{"compound": "Pb2SeTe", "space_group": "R-3m", "method": "LDA", "remark": "doubtful: it includes the strain energy of another functional's geometry", "total energy with respect to the P4/mmm-ordered phase [meV atom⁻¹]": -31.88}